Calculated properties

chalcopyrite TlAgSe₂ [I-42d] by HSE -> energy of formation -0.27 eV per atom
Li2CaCo2N2 [Cmmm] by r²SCAN -> energy of formation -0.52 eV per atom
BiPaO₄ [I4₁/amd] by r²SCAN+rVV10 -> energy of formation -2.89 eV per atom
Dy4O4(BO3)Cl [P21/c] by r²SCAN+rVV10 -> energy of formation -3.69 eV per atom
NaYbSi₂O₆ [C2/c] by r²SCAN -> energy of formation -3.05 eV per atom
S₂Br₂ [I-4] by r²SCAN+D4 -> energy of formation -0.01 eV per atom
Na₂GeN₂ [C2/c] by r²SCAN+rVV10 -> energy of formation -0.30 eV per atom
LiCu₅Si₂ [P4/mmm] by r²SCAN -> energy of formation -0.11 eV per atom